Simulation summary

[HSE06 hybrid DFT] Mn2Pt5Zn, (100) film, about 8 Å thick ({110} on the underlying cubic axes), with Fe for the outermost Mn: DOS near E_F (about ±0.2 eV) = 0.324 states/eV per atom, electron spin polarization in an energy window around E_F = -23.35 %, largest atomic spin magnetic moment = 4.313 μB
[DFT (PBEsol)] C5 Hf4 V1, thin film exposing the (001) face, approx. thickness: 11 Å, orientation: {100} (parent cubic basis), substitution: Ge for outermost C: DOS near E_F (about ±0.2 eV) = 0.525 states/eV per atom
[DFT (PBEsol)] Ga1 Ru4 Sc5 (P4/mmm), (110) facet, t_film = 9.1 Å: DOS near E_F (about ±0.2 eV) = 0.819 states/eV per atom
[DFT (PBEsol)] Sr2AgZn (Amm2): DOS near E_F (about ±0.2 eV) = 0.642 states/eV per atom, mean magnitude of the group velocity on the Fermi surface = 4.309 10⁵ m/s, modulus of rigidity (Hill average) = 13.33 GPa, VRH Young's modulus = 34.71 GPa, Poisson's ratio (Hill) = 0.302, polycrystalline longitudinal sound velocity = 3.137 km s⁻¹
[r²SCAN+SOC] BaGa4 (I4/mmm), (100) surface, 6.8 Å film: DOS near E_F (about ±0.2 eV) = 0.531 states/eV per atom
[r2SCAN meta-GGA] Nb4 Pd1 Ta5 (P4/mmm), (110) facet, t_film = 9.3 Å: DOS near E_F (about ±0.2 eV) = 1.011 states/eV per atom
[MS-B86bl] MgSc2Au2 (P4/mbm), (100) surface, 15.3 Å film (remark: doubtful: the cells may differ in a second way, such as a distortion that only some of them made, so their differences needn't come from the stated change): DOS near E_F (about ±0.2 eV) = 0.711 states/eV per atom
[HSE06 hybrid DFT] Al1 Mn1 Pt2 (P4/mmm), (110) facet, t_film = 16.1 Å (remark: not the ground state): DOS near E_F (about ±0.2 eV) = 0.273 states/eV per atom, electron spin polarization in an energy window around E_F = -9.29 %, largest atomic spin magnetic moment = 4.548 μB
[r2SCAN meta-GGA] C2 Ga2 Mo3 V1 (P3m1), (11-20) facet, t_film = 6.0 Å (remark: doubtful: the average over energy may be far from the value at the Fermi level itself, and can even change the other way): DOS near E_F (about ±0.2 eV) = 0.817 states/eV per atom
[HSE06 hybrid DFT] As5 Hf1 La4 (I4), (100) facet, t_film = 4.7 Å: DOS near E_F (about ±0.2 eV) = 0.512 states/eV per atom
[DFT-LDA] Mo8 Ta1 W2 (C2/m), (001) facet, t_film = 17.8 Å: DOS near E_F (about ±0.2 eV) = 0.653 states/eV per atom
[MS-B86bl] Al1 Mg4 Pd1, thin film exposing the (100) face, approx. thickness 10 Å, Ag instead of the outermost Mg (remark: doubtful): DOS near E_F (about ±0.2 eV) = 0.381 states/eV per atom
[rVV10] Se4 V1 Zr1 (P2/m), 2D sheet, 2 monolayers: DOS near E_F (about ±0.2 eV) = 0.506 states/eV per atom, electron spin polarization in an energy window around E_F = 80.52 %, largest atomic spin magnetic moment = 1.234 μB
[HSE06 hybrid DFT] Au2Bi3 (P63/mmc) (remark: doubtful): DOS near E_F (about ±0.2 eV) = 0.407 states/eV per atom
[DFT (PBEsol)] Ba2 Mg3 Pt2 (C2/m), (110) facet, t_film = 12.0 Å: DOS near E_F (about ±0.2 eV) = 0.477 states/eV per atom
[GAM] Au1 Ta1, thin film exposing the (101) face, ~12 Å thick ({111} of the parent cubic lattice): DOS near E_F (about ±0.2 eV) = 0.797 states/eV per atom
[WC] Ga1 In2 Sr4 (R-3m), (10-11) facet, t_film = 14.3 Å: DOS near E_F (about ±0.2 eV) = 1.013 states/eV per atom
[BLYP] BaTiH4 (R-3m), (11-20) surface, 6.9 Å film: DOS near E_F (about ±0.2 eV) = 0.384 states/eV per atom
[HSE06 hybrid DFT] BaIrRhCu (R3m): DOS near E_F (about ±0.2 eV) = 0.370 states/eV per atom, electron spin polarization in an energy window around E_F = -35.11 %, largest atomic spin magnetic moment = 0.718 μB
[r2SCAN meta-GGA] Ag2 Au8 Cr1 (P-1), (010) facet, t_film = 9.8 Å (remark: not the ground state; doubtful): DOS near E_F (about ±0.2 eV) = 0.295 states/eV per atom
[DFT (PBEsol)] Al1 Rh5 (Cmmm), (100) facet, t_film = 11.3 Å: DOS near E_F (about ±0.2 eV) = 1.315 states/eV per atom
[DFT (PBEsol)] Ca1 Hg1, thin film exposing the (110) face, approx. thickness 10 Å, Cd instead of the outermost Hg: DOS near E_F (about ±0.2 eV) = 0.767 states/eV per atom
[DFT (PBEsol)] Hf3IrAu2Al3 (P-62m), (10-10) surface, 17.3 Å film: DOS near E_F (about ±0.2 eV) = 0.534 states/eV per atom
[mTASK] Ga2 La1 Pt1 (Cmcm): DOS near E_F (about ±0.2 eV) = 0.491 states/eV per atom